Calculated properties

amorphous HfO2 with 6.7 OH per 100 Å² of surface, reaction O-H* + HfCl4 → O-HfCl3* + HCl at a full inhibitor layer of FC6H4NH2 (bound by FC6H4NH2 + OH* → C6H5NF* + H2O; 3.3 per nm²), less one molecule per cell,, 1.19 nm² periodic slab model by optB88-vdW//r2SCAN+rVV10 (remark: not checked against measurements; one patch of a glass that a learned potential made) → transition-state energy referenced to the reactants at infinite separation -1.00 eV, E_a from the adsorbed state 1.57 eV, ΔE‡ shift of the TS level by the inhibitor (inhibited − uninhibited, best site on each) 0.49 eV, reaction energy to the adsorbed products, relative to the separated reactants -1.37 eV, reaction energy including product desorption, relative to the separated reactants -1.26 eV